DFT results

Formula & Symmetry & System & Method & Result \\
\hline
Cd2SnSiAs4 & I-42m & +1.2% uniaxial strain along [100] & DFT (PBEsol) & electronic density of states near the Fermi level (within about 0.2 eV) 0.106 states/eV per atom; energy difference ΔE with respect to the unstrained lattice 0.501 meV atom⁻¹; uniaxial tensile stress (negative in compression) 0.526 GPa \\
SrRhZn & P-6m2 & - & DFT (r2SCAN) & electronic density of states near the Fermi level (within about 0.2 eV) 0.325 states/eV per atom; mean magnitude of the group velocity on the Fermi surface 7.466 10⁵ m/s; direction-averaged Drude plasma frequency 4.633 eV; in-plane Drude plasma frequency 5.269 eV; c-axis Drude plasma frequency 2.979 eV; ρ0λ averaged over transport directions 17.61 10⁻¹⁶ Ω m² \\
orthorhombic AgZrZnSn & Pmmm & - & BLYP & electronic density of states near the Fermi level (within about 0.2 eV) 0.357 states/eV per atom; mean magnitude of the group velocity on the Fermi surface 6.216 10⁵ m/s \\
tetragonal PbGeTe4 & I422 & ε_biax = +0.5% in the (001) plane & DFT (PBEsol) & electronic density of states near the Fermi level (within about 0.2 eV) 0.216 states/eV per atom \\
monoclinic Nb5W & C2/m & - & rev-vdW-DF2 & electronic density of states near the Fermi level (within about 0.2 eV) 1.245 states/eV per atom \\
trigonal ZrPdTe4 & P-3m1 & - & DFT (LDA) & electronic density of states near the Fermi level (within about 0.2 eV) 0.358 states/eV per atom \\
trigonal Ta4Zr2C3 & P31m & with the lattice vectors of Ta4Nb2C3 & DFT (PBEsol) & electronic density of states near the Fermi level (within about 0.2 eV) 0.690 states/eV per atom \\
Mo2NiAl3 & R-3m & - & hybrid DFT (HSE06) & electronic density of states near the Fermi level (within about 0.2 eV) 0.317 states/eV per atom; GH 135.1 GPa; Young's modulus E in the Hill approximation 328.3 GPa; elastic stiffness constant C11 358.1 GPa; elastic stiffness constant C12 91.32 GPa; elastic stiffness constant C13 99.03 GPa \\
tetragonal WNi3Cu2 & P4/mmm & - & DFT (PBEsol) & electronic density of states near the Fermi level (within about 0.2 eV) 0.807 states/eV per atom; GH 84.33 GPa; Young's modulus E in the Hill approximation 224.3 GPa; elastic stiffness constant C11 347.1 GPa; elastic stiffness constant C12 131.6 GPa; elastic stiffness constant C13 198.2 GPa \\
cubic LiScCu4 & F-43m & - & DFT (LDA) & electronic density of states near the Fermi level (within about 0.2 eV) 0.667 states/eV per atom \\
TaNi6Cd & P4/mmm & - & DFT (LDA) & electronic density of states near the Fermi level (within about 0.2 eV) 0.880 states/eV per atom \\
Ta3Ir5 & Amm2 & at 3 GPa & DFT (r2SCAN) & electronic density of states near the Fermi level (within about 0.2 eV) 0.503 states/eV per atom \\